DFT-r2SCAN gives AgZn₅ intermetallic in F4̄3m, no. 216 (remark: doubtful) a relative total energy (P6̄2m phase taken as zero) of 67.00 meV per atom. DFT-r2SCAN gives Pb₂Hg₂STe₃ in P3m1, no. 156 (cell parameters taken from Cd₂Hg₂STe₃) (remark: doubtful: the gap is so narrow that the bands may be crossed or inverted) a theoretical band-gap energy of 0.1 eV. r2SCAN+rVV10 predicts that Mn3FeGe2F12 in C2 (on the lattice of Mn3FeSn2F12) has a net magnetization of 1.1 μB per atom. DFT-PBEsol gives CdZn3Se4 in P-4m2 a G_Hill of 24.26 GPa, a Hill-averaged Young's modulus of 64.38 GPa, an elastic constant C11 of 100.9 GPa, an elastic constant C12 of 31.93 GPa and an elastic constant C13 of 52.03 GPa. DFT-HSE06 predicts that the francium cesium sodium antimonide FrCsNaSb in P3̄m1, no. 164 has a mass per unit volume of 4.339 g/cm3, a mean distance to the closest neighbouring atom of 3.637 Å, a lattice parameter a of 5.784 Å, a lattice constant c of 13.23 Å and a mean bond length between the Cs site and its 11 nearest neighbours of 4.014 Å. DFT (LDA) predicts that InPb₂ intermetallic in I4/mmm, no. 139 has a theoretical band-gap energy of 0.0 eV. MACE-MPA-0 (machine-learned potential) gives PdCo₂Sn₂ intermetallic in Pmma, no. 51 a formation energy per atom of -0.2 eV per atom. DFT-PBEsol gives MgLaCuAsP in Cm, no. 8 a lattice parameter a of 7.242 Å, a lattice parameter b of 12.55 Å, a lattice constant c of 6.904 Å, a mass per unit volume of 5.283 g/cm3, a mean distance to the closest neighbouring atom of 2.581 Å and a conventional unit-cell parameter β of 90.13 °. evGW0@r2SCAN gives GeCl₃ in R3̄, no. 148 a theoretical band-gap energy of 7.1 eV. DFT (LDA) predicts that the nickel platinum telluride NiPt₃Te₄ in Fmmm, no. 69 has a V/N of 25 Å³/atom. PET-MAD-S 1.6 (machine-learned potential) predicts that Zr₂Ti₄GeAs₂ in Amm2, no. 38 (under biaxial strain of +3% in the (001) plane, other dimensions fixed) has a total energy per atom referenced to zero strain of 27.22 meV per atom and a mean in-plane stress σ∥ (positive = tensile) of 7.708 GPa. HSE06+D3 predicts that TiZr₃SSe₇ in P3m1, no. 156 has a theoretical band-gap energy of 0.7 eV. DFT-r2SCAN gives the zirconium vanadium rhenium germanide Zr₂VReGe₂ in P4̄m2, no. 115 a DOS within ~0.2 eV of EF of 0.718 states/eV per atom, an elastic constant C11 of 187.5 GPa, an elastic constant C12 of 214.6 GPa, an elastic constant C13 of 110.4 GPa, an elastic constant C33 of 331.4 GPa and an elastic constant C44 of 54.96 GPa. LDA (VWN) gives YScGaN3 in Imm2 a theoretical smallest valence-to-conduction band gap at the same k-point of 1.511 eV. DFT-r2SCAN gives Ta₂TiWCo₈ intermetallic in P4̄m2, no. 115 (under 2 GPa) a V/N of 12 Å³/atom. HSE06+BSE predicts that the sodium cadmium bromide Na₂CdBr₄ in Cmmm, no. 65 (uniaxially strained by -1.5% along [001]) has a median optical transition energy E_med of 7.314 eV. PET-OMat-S (machine-learned potential) predicts that Ti₂Tl₃ intermetallic in Fdd2, no. 43 has an incompressibility of 64 GPa. HSE06+D3 gives C₅H₅NO in P4₁2₁2, no. 92 (under 2 GPa) a theoretical smallest valence-to-conduction band gap at the same k-point of 4.316 eV and a mh* (harmonic average over directions) of 2.997 m₀. DFT-r2SCAN predicts that the aluminum sulfide Al₅S₆ in C2/m, no. 12 has a theoretical band-gap energy of 0.0 eV. DFT-PBEsol predicts that GaSb₃P₃As in Pm, no. 6 has a formation energy per atom of 0.0 eV per atom. DFT-r2SCAN gives barium platinate in Cmcm, no. 63 (remark: doubtful) a CBM effective mass of 2.10 m₀. PET-OMat-S (machine-learned potential) gives CsNa₂SbSe₄ in I4̄2m, no. 121 a V/N of 35 Å³/atom. DFT-PBEsol predicts that ZrTiGeSi₃ in C2, no. 5 (uniaxially strained by +2.4% along [001]) has a V/N of 16 Å³/atom. DFT-r2SCAN gives Mn₃Pd₅ intermetallic in P2/m, no. 10 a V/N of 15 Å³/atom. DFT-HSE06 gives the strontium telluride Sr₄Te₃ in R3̄m, no. 166 a formation energy per atom of -1.6 eV per atom. DFT-r2SCAN predicts that the tantalum niobium vanadium nitride TaNb₂VN₄ in Pmm2, no. 25 (remark: without LO-TO splitting) has a maximum zone-center phonon frequency (no LO-TO splitting) of 660 cm^-1. M05-2X predicts that In₃GaP₃As in P3m1, no. 156 has a theoretical smallest valence-to-conduction band gap at the same k-point of 3.003 eV. MACE-MPA-0 (machine-learned potential) predicts that TiAuAg intermetallic in I4mm, no. 107 (remark: doubtful: the cell is unstable against strain in DFT) has a G_Hill of 46.55 GPa, a Hill-averaged Young's modulus of 125.8 GPa, an elastic constant C11 of 160.4 GPa, an elastic constant C12 of 145.4 GPa, an elastic constant C13 of 102.6 GPa and an elastic constant C33 of 245.2 GPa. mBJ predicts that C₉H₈ClNO₃ in P1̄, no. 2 (under 6 GPa) has a theoretical band-gap energy of 3.2 eV. optB88-vdW gives Pd₃Sb₂S₈ in P3̄m1, no. 164 (remark: doubtful: it includes the strain energy of another functional's geometry) a formation energy per atom of -0.2 eV per atom. OFR2 gives MgYAu₂ intermetallic in Amm2, no. 38 a formation energy per atom of -0.7 eV per atom. optB88-vdW predicts that the titanium ruthenium silicide TiRu₂Si in Fm3̄m, no. 225 (+1% [110] uniaxial strain, lateral dimensions fixed) has a DOS within ~0.2 eV of EF of 0.025 states/eV per atom, a total energy per atom referenced to zero strain of 1.657 meV per atom and a uniaxial stress (+ tensile, − compressive) of 3.770 GPa.